Simulation summary

r2SCAN+rVV10 predicts that NH2 adsorbed on Si(100)-(2×1), with one OH and one H on each dimer, and every OH on the same side of the row (coverage 0.85 per nm², intact) (remark: a self-trapped state could be lower; the gap nearly closes, so it's sensitive to the cell and method; at best metastable, as a reacted form is lower in r2SCAN+rVV10; a bond of the surface opens; some Bader basins are ill defined) has a Bader charge on the adsorbate (net, positive for electron loss) of -0.77 e. transition-state theory on optB88-vdW//r2SCAN+rVV10 predicts that MoO2Cl2 adsorbed on a full inhibitor layer of 2,2,6,6-tetramethyl-3,5-heptanedione (enol) (bound by Hthd + OH* → C11H19O2* + H2O; 1.4 per nm²) on OH-terminated amorphous SiO2 (4.1 OH nm⁻²) (supercell area 1.45 nm², p_gas = 10 Pa) (remark: not checked against measurements; one patch of a glass that a learned potential made; the reference layer relaxed to a lower form; the slab has a lower form; with estimated vibrations) has a log₁₀ of the equilibrium fractional surface coverage of the undissociated molecule at 400 °C, reactions excluded of -8.4. r2SCAN-D4//ωB97X-D3(BJ) gives electron-impact ion-pair formation from gas-phase InF2Br giving InF2⁺ and Br⁻ (remark: not checked against measurements) a thermochemical threshold Eth(0 K) of 8.86 eV. scalar-relativistic CCSD(T) gives the P–Zr pair (neutral atoms, isolated) (lowest-energy state found, zero impact parameter, as a function of c.m. collision energy) (remark: not checked against measurements) a r_min at 1000 eV of 0.525 Å and a r_min at 3000 eV of 0.3519 Å. r2SCAN predicts that β-Ga2O3 (C2/m) with Si on 1.67% of the Ga sites (6.3×10²⁰ cm⁻³) (periodic array of neutral dopants, site beside 4 O, at the undoped r2SCAN lattice, no spin-orbit coupling) (remark: not checked against measurements) has a rigid-band Fermi level above the CBM of the pristine host at the same electron density of 0.838 eV and a rigid-band DOS at EF of the host at the same n-type carrier concentration of 1.4e+21 per eV per cm³. HISS gives a Si dangling bond (backed by three Si, a centre of the Pb family) near the interface of SiO2 on Si(001) (model 2) (1.2 Å into the Si from interface 2, total charge 0, reaction: Si-H + HF → Si-F + H2) (remark: one path at one site in one model; more than one step, with one saddle converged; the products have a lower arrangement; not checked against measurements) a reverse barrier of 2.03 eV. LAK on r2SCAN geometries predicts that a Zn atom (bonded to 5 O; to 4 O without the defect; 3.45 Å from the defect) at an O vacancy holding one H (charge -1; as H on metal; the missing O was bonded to 3 In and 1 Zn; nearest metals In at 1.7 Å, In at 2.3 Å, In at 2.5 Å, In at 2.5 Å and Zn at 3.5 Å) in amorphous InZnO_x (In/Zn = 1/1) (remark: such values missed their lab check; a learned potential made the glass; it may ionize in a larger cell; metals trap two of the electrons, and in HSE06 such forms are almost never as stable as charge +1) has a ⁶⁷Zn quadrupolar coupling constant C_Q of -8.7 MHz. scalar-relativistic ωB97M-V predicts that the Nb–Pt pair (neutral atoms, isolated) (lowest electronic state found, relative to the separated-atom limit) (remark: not checked against measurements; lacks spin-orbit coupling, which matters here) has a two-body interaction energy at 1.8 Å separation of 0.048 eV and a two-body interaction energy at 2 Å separation of -3.047 eV.